{"formula": "ordered Ga₀.₅Al₀.₅Sb", "sg": "No. 115", "case": "copper dopant on a gallium site (Cu_Ga), ordered phase of the alloy", "xc": "r2SCAN+rVV10 with HSE06 band edges", "remark": "this method missed its lab check", "minimum stable charge state [e]": -2}
{"formula": "ordered In₀.₅Al₀.₅P", "sg": "No. 115", "case": "tungsten dopant on an indium site (W_In)", "xc": "r2SCAN with HSE06 band edges", "minimum stable charge state [e]": -1}